DFT results

Pt₃Au₂Cu₄ in C2/m, No. 12, (100)-oriented surface, 12.0-Å-thick slab by r2SCAN -> work function 4.83 eV
YPtSn in P31m, La substituting for Y, 1 in 9 by LDA -> density of states within about 0.4 eV of the Fermi level 0.364 states/eV per atom